Simulation summary

* TiCoS₂ (space group P3̄m1): DFT (r2SCAN) (remark: the magnetic order is undecided) magnetization M 0.17 μB per atom
* Pd₃Ba₂Ge (space group R3̄m): DFT (r2SCAN) magnetization M 0.00 μB per atom
* layered perovskite potassium tetrafluorozincate: r2SCAN+rVV10 magnetization M 0.00 μB per atom
* Rh₂BiTe₂ (space group P6₃/mmc): DFT (r2SCAN) magnetization M 0.00 μB per atom